Computed values

At the harmonic transition-state theory on RPBE//rev-vdW-DF2 level, H₂* dissociation to 2 H* on Rh(211) + 2.2 hfac/nm² (1.78 nm² cell, hfac: hexafluoroacetylacetonate) (remark: the layer rearranges into a lower form than its reference; the search may have missed a lower arrangement of the layer) shows a log10 of the backward rate constant in s⁻¹ (300 °C, per site at unit coverages) of 7.0.